First-principles data

crystal, symmetry, method, result
Ge7S3, P-3, HSE06, ΔE_f -0.15 eV per atom
PtSnTe, "Pbca, No. 61", r²SCAN, shear modulus μ 55 GPa; tensile modulus 140 GPa